Computed values

r²SCAN gives YScCO (P6$_3$mc, hexagonal) a mass density of 4.364 g/cm^3, a mean distance to the closest neighbouring atom of 2.165 Å, a lattice parameter along the a axis of 3.544 Å, a unit-cell parameter c of 11.33 Å and a mean first-shell distance at the Sc site of 2.052 Å.
r²SCAN predicts that ZrMo$_3$N$_2$ (Amm2, orthorhombic) has a mass density of 8.567 g/cm^3, a mean distance to the closest neighbouring atom of 2.049 Å, a lattice parameter along the a axis of 3.054 Å, a b-axis length of 7.019 Å, a unit-cell parameter c of 7.361 Å and an average nearest-neighbor distance at the 3-coordinate Mo site of 2.089 Å.
r²SCAN predicts that Sc$_2$PtO$_2$ (I4/mmm, tetragonal) has a mass density of 7.338 g/cm^3, a mean distance to the closest neighbouring atom of 2.264 Å, a lattice parameter along the a axis of 3.540 Å, a unit-cell parameter c of 11.45 Å and an average nearest-neighbor distance at the 4-coordinate Sc site of 2.058 Å.
r²SCAN gives Ba$_2$MgS$_2$BrCl (I4mm, tetragonal) a mass density of 3.952 g/cm^3, a mean distance to the closest neighbouring atom of 2.808 Å, a lattice parameter along the a axis of 4.957 Å, a unit-cell parameter c of 16.36 Å, a mean Br NN distance of 3.140 Å and a mean Cl NN distance of 2.710 Å.
r²SCAN predicts that AgMgSn (I4mm, tetragonal) has a mass density of 6.566 g/cm^3, a mean distance to the closest neighbouring atom of 2.955 Å, a lattice parameter along the a axis of 3.191 Å, a unit-cell parameter c of 12.47 Å and an average nearest-neighbor distance at the 12-coordinate Mg site of 3.093 Å.
r²SCAN predicts that RbIrSe$_2$ (R-3m, rhombohedral) has a mass density of 7.488 g/cm^3, a mean distance to the closest neighbouring atom of 2.745 Å, a lattice parameter along the a axis of 3.902 Å, a unit-cell parameter c of 21.98 Å and an average nearest-neighbor distance at the 6-coordinate Rb site of 3.354 Å.
r²SCAN predicts that CsLiSe (P-6m2, hexagonal) has a mass density of 3.911 g/cm^3, a mean distance to the closest neighbouring atom of 2.957 Å, a lattice parameter along the a axis of 4.449 Å, a unit-cell parameter c of 5.421 Å and an average nearest-neighbor distance at the 3-coordinate Se site of 2.568 Å.
r²SCAN gives Cd$_4$HgS$_4$Se (R3m, rhombohedral) a mass density of 5.439 g/cm^3, a mean distance to the closest neighbouring atom of 2.560 Å, a lattice parameter along the a axis of 4.198 Å, a unit-cell parameter c of 51.47 Å and an average nearest-neighbor distance at the 4-coordinate Hg site of 2.619 Å.
r²SCAN predicts that TiPtSi (F-43m, cubic) ((110)-plane biaxial strain: +3%) has a mass density of 8.600 g/cm^3, a mean distance to the closest neighbouring atom of 2.545 Å, a min. Ti–1NN distance of 2.553 Å, a longest Ti bond length in the first coordination shell of 2.593 Å and an out-of-plane strain ε$_⊥$ for the (110) orientation of -2.457 %.
r²SCAN gives BeZn$_3$S$_4$ (P-43m, cubic) (+1.6% [001] uniaxial strain) a mass density of 3.788 g/cm^3, a mean distance to the closest neighbouring atom of 2.217 Å, a min. S–1NN distance of 2.150 Å, a longest S bond length in the first coordination shell of 2.329 Å and a mean strain normal to the load axis of -0.555 %.
r²SCAN gives Pd$_4$Ni (Immm, orthorhombic) a mass density of 11.27 g/cm^3, a mean distance to the closest neighbouring atom of 2.660 Å, a lattice parameter along the a axis of 2.741 Å, a b-axis length of 3.816 Å, a unit-cell parameter c of 13.64 Å and an average nearest-neighbor distance at the 12-coordinate Pd site of 2.729 Å.
r²SCAN predicts that Ti$_2$Pt$_2$SnSi (P-4m2, tetragonal) has a mass density of 9.569 g/cm^3, a mean distance to the closest neighbouring atom of 2.593 Å, a lattice parameter along the a axis of 4.256 Å, a unit-cell parameter c of 6.060 Å and an average nearest-neighbor distance at the 4-coordinate Sn site of 2.678 Å.
r²SCAN predicts that MgLa2ZrO6 (C2/m) has a mass density of 6.142 g/cm^3, a mean distance to the closest neighbouring atom of 2.129 Å, a lattice parameter along the a axis of 9.896 Å, a b-axis length of 5.686 Å, a unit-cell parameter c of 5.721 Å and an angle β between the conventional lattice vectors a and c of 124.7 degrees.
r²SCAN predicts that CsKSe$_6$At$_2$ (R3, rhombohedral) has a mass density of 3.632 g/cm^3, a mean distance to the closest neighbouring atom of 2.797 Å, a lattice parameter along the a axis of 7.247 Å, a unit-cell parameter c of 32.14 Å and an average nearest-neighbor distance at the 6-coordinate Cs site of 3.730 Å.
r²SCAN predicts that Y$_4$Ti$_4$SiGe$_3$ (I4mm, tetragonal) has a mass density of 5.253 g/cm^3, a mean distance to the closest neighbouring atom of 2.802 Å, a lattice parameter along the a axis of 5.731 Å, a unit-cell parameter c of 15.27 Å, an average nearest-neighbor distance around Ge (CN = 9) of 2.893 Å and an average nearest-neighbor distance around Si (CN = 9) of 2.878 Å.
HSE gives SrPtH$_2$ (R-3m, rhombohedral) (remark: doubtful: two programs disagree under PBEsol) a mass density of 6.958 g/cm^3.
r2SCAN+D3(BJ) predicts that TaNbTiSnS$_8$ (P-1, triclinic) has a mass density of 4.640 g/cm^3, a mean distance to the closest neighbouring atom of 2.462 Å, a lattice parameter along the a axis of 6.754 Å, a b-axis length of 6.768 Å, a unit-cell parameter c of 7.031 Å and an average nearest-neighbor distance around Nb (CN = 6) of 2.479 Å.
r²SCAN predicts that Mg$_3$Pd$_2$Cu (P4/mmm, tetragonal) has a mass density of 6.227 g/cm^3, a mean distance to the closest neighbouring atom of 2.719 Å, a lattice parameter along the a axis of 3.087 Å, a unit-cell parameter c of 9.776 Å and an average nearest-neighbor distance at the 14-coordinate Pd site of 2.910 Å.
rVV10 gives BiSb3S4Te2 (Pm) a mass density of 5.529 g/cm^3, a mean distance to the closest neighbouring atom of 2.740 Å, a lattice parameter along the a axis of 7.241 Å, a b-axis length of 4.133 Å, a unit-cell parameter c of 9.894 Å and an angle β between the conventional lattice vectors a and c of 103.8 degrees.
r²SCAN predicts that Cr$_2$MoSi (Ama2, orthorhombic) has a mass density of 7.612 g/cm^3, a mean distance to the closest neighbouring atom of 2.363 Å, a lattice parameter along the a axis of 4.605 Å, a b-axis length of 6.573 Å, a unit-cell parameter c of 6.574 Å and an average nearest-neighbor distance around Mo (CN = 14) of 2.698 Å.
HSE gives Zn$_2$GeSeS$_3$ (Cm, monoclinic) a mass density of 3.992 g/cm^3, a mean distance to the closest neighbouring atom of 2.279 Å, a lattice parameter along the a axis of 7.830 Å, a b-axis length of 7.941 Å, a unit-cell parameter c of 6.350 Å and an angle β between the conventional lattice vectors a and c of 127.1 degrees.
HSE gives ordered Cs$_{0.75}$K$_{0.25}$Au (Pm-3m, cubic) a mass density of 5.151 g/cm^3, a mean distance to the closest neighbouring atom of 3.669 Å, a lattice parameter along the a axis of 7.338 Å and an average nearest-neighbor distance at the 6-coordinate K site of 3.669 Å.
GGA-PBEsol gives ordered HgSe$_{0.5}$Te$_{0.5}$ (Pmc2$_1$, orthorhombic) a mass density of 7.981 g/cm^3, a lattice parameter along the a axis of 4.474 Å, a b-axis length of 7.718 Å, a unit-cell parameter c of 7.324 Å and an average nearest-neighbor distance at the 4-coordinate Hg site of 2.740 Å.
r²SCAN gives Y$_2$LaGaN (P4/mmm, tetragonal) a mass density of 5.789 g/cm^3, a mean distance to the closest neighbouring atom of 2.614 Å, a lattice parameter along the a axis of 4.785 Å, a unit-cell parameter c of 5.016 Å and an average nearest-neighbor distance at the 2-coordinate La site of 2.508 Å.